First-principles data

1. MgAl2O4 spinel, Ti substitutional on Al: DD-RSH-CAM (remark: this method missed its lab check on levels) emission width at 300 K (hole capture at charge 0) 0.81 eV
2. GaAlSb2 (P-4m2), Pt on Ga's site, an ordered alloy: DD-RSH-CAM (remark: a lower state may be missing) emission width at 300 K (electron capture at charge 0) 0.19 eV
3. Zn4SeS3 (P-43m), C interstitial, ordered phase of the alloy: DD-RSH-CAM (remark: a lower state may be missing; this method missed its lab check on levels) emission width at 300 K (electron capture at charge +1) 0.51 eV
4. α-Ga2O3, Pd interstitial: HSE06 (remark: a lower state may be missing; this method missed its lab check on levels) emission width at 300 K (electron capture at charge +3) 0.81 eV
5. Ga3AlP4 (P-43m), Ru on Al's site, an ordered alloy: HSE06 emission width at 300 K (electron capture at charge +1) 0.27 eV
6. B-Nb2O5 (C2/c), Re on Nb's site: HSE06 emission width at 300 K (hole capture at charge +1) 0.75 eV
7. Al7BN8 (Cm), Re on B's site, an ordered alloy: DD-RSH-CAM emission width at 300 K (electron capture at charge +2) 0.65 eV
8. InAl3As4 (P-43m), Nb substitutional on In, ordered phase of the alloy: HSE06 emission width at 300 K (electron capture at charge +1) 0.22 eV
9. InAlP2 (P-4m2), Sn on P's site: HSE06 (remark: not checked against measurements) emission width at 300 K (electron capture at charge 0) 0.29 eV
10. zinc-blende GaP (F-43m), Pd on Ga's site: DD-RSH-CAM emission width at 300 K (hole capture at charge -2) 0.27 eV
11. InAl7N8 (Cm), Ba on In's site, an ordered alloy: DD-RSH-CAM (remark: this method missed its lab check on levels) emission width at 300 K (electron capture at charge 0) 0.60 eV
12. zircon-type ZrSiO4, Ag substitutional on Si: DD-RSH-CAM emission width at 300 K (electron capture at charge -1) 0.73 eV
13. cristobalite-like GeSe2 (I-42d), Ni substitutional on Ge: HSE06 (remark: this method missed its lab check on levels) emission width at 300 K (electron capture at charge -1) 0.32 eV
14. rhombohedral LaAlO3 (R-3c), Zr substitutional on La: HSE06 (remark: this method missed its lab check on levels) emission width at 300 K (hole capture at charge 0) 0.69 eV
15. orthorhombic YF3 (Pnma), Ca on Y's site: DD-RSH-CAM (remark: a lower state may be missing; a charge may not be stable; this method missed its lab check on levels) emission width at 300 K (electron capture at charge 0) 0.86 eV
16. InAl3P4 (P-43m), Cd substitutional on Al, ordered phase of the alloy: HSE06 (remark: a charge may not be stable; not checked against measurements) emission width at 300 K (electron capture at charge 0) 0.23 eV
17. rhombohedral YOF, Bi substitutional on Y: HSE06 (remark: a charge may not be stable) emission width at 300 K (electron capture at charge +1) 0.71 eV
18. GaAl3P4 (P-43m), B on P's site, an ordered alloy: DD-RSH-CAM emission width at 300 K (electron capture at charge -1) 0.36 eV
19. HfZrO4 (Cmmm), Sc substitutional on Zr: DD-RSH-CAM (remark: this method missed its lab check on levels) emission width at 300 K (electron capture at charge 0) 0.78 eV
20. MgZnO2 (Pmc21), Be substitutional on Mg, ordered phase of the alloy: DD-RSH-CAM emission width at 300 K (electron capture at charge +1) 0.76 eV
21. 2H-MoS2 (P63/mmc), interstitial N: HSE06 (remark: a lower state may be missing; this method missed its lab check on levels) emission width at 300 K (hole capture at charge -1) 0.17 eV
22. Ga7AlAs8 (F-43m), Ba substitutional on Al, ordered phase of the alloy: DD-RSH-CAM (remark: this method missed its lab check on levels) emission width at 300 K (electron capture at charge 0) 0.34 eV
23. zincblende AlP, Ag substitutional on Al: DD-RSH-CAM emission width at 300 K (electron capture at charge 0) 0.25 eV
24. Si2CN4 (Aea2), Co substitutional on C: HSE06 (remark: this method missed its lab check on levels) emission width at 300 K (electron capture at charge 0) 0.66 eV